Simulation summary

Compound, Case, Theory, Remark, Result
surface reaction CH₃NH(a) → CH₃(a) + NH(a) on ZrSi₂(021) terminated by Si (cell with c < a < b), -, optB88-vdW//rev-vdW-DF2, the same calculation in rev-vdW-DF2 missed its lab check, activation barrier from the adsorbed reactant 2.20 eV
decomposition of adsorbed cyclo[C(CH₂CH₃)CH₂CH₂CH₂CH] to adsorbed cyclo[C(CH₂CH₃)CH₂CH₂CHCH] and adsorbed H on Si-terminated IrSi(011) (cell axes b < a < c), -, rev-vdW-DF2, this method missed its lab check, activation barrier from the adsorbed reactant 0.72 eV; energy of the transition state relative to the gas-phase reactant -0.52 eV
reaction Ni(Cp)* → Ni* + (Cp)* on Ni(111), -, rev-vdW-DF2, this method missed its lab check, activation barrier from the adsorbed reactant 0.41 eV
reaction ScBr* → Sc* + Br* on Al/Sc-terminated Al3Sc(111) precovered with 12.1 N per nm², 1.16 nm² cell, optB88-vdW//rev-vdW-DF2, "the same calculation in rev-vdW-DF2 missed its lab check on clean surfaces' barriers; the surface itself rearranges; the layer rearranges into a higher form than its reference, and a lower one may exist; the layer has a lower arrangement that the search missed; the barrier may be too high, as the path starts above the reactants' lowest state; the saddle has no imaginary mode on a rigid slab; may include a further rebuilding of the surface", activation barrier from the adsorbed reactant 1.03 eV